Calculated properties

* Rb3 Ta1 Te4 (space group I4̄3m, #217): AM05 E_f -0.80 eV atom⁻¹
* Ba1 Ca2 N1 P1 (space group P4/mmm, #123), at 6 GPa: r2SCAN unit-cell edge length a 4.677 Å, mass density 3.864 g/cc, mean NN distance 2.580 Å, shortest Ca nearest-neighbour distance 2.339 Å, longest Ca–neighbour distance in the first coordination sphere 2.339 Å, ΔV/V -8.505 %
* Ag1 Cu1 Hf2 K2 O6 (space group Amm2, #38): r2SCAN median optical transition energy 7.673 eV
* Co1 Fe7 (space group Pmmm, #47): PBEsol mean density of states in a window of roughly ±0.2 eV centred on EF 0.842 states/eV per atom, spin polarization near the Fermi level 30.02 %, highest spin magnetic moment among all atomic sites 2.475 Bohr magnetons, magneto-crystalline anisotropy energy per atom (positive values indicate an easy axis) -0.001 meV/atom, magnetocrystalline anisotropy energy per unit volume (positive values favor an easy axis) -0.009 MJ/m³, orbital magnetic moment μL of the most magnetic species 0.046 Bohr magnetons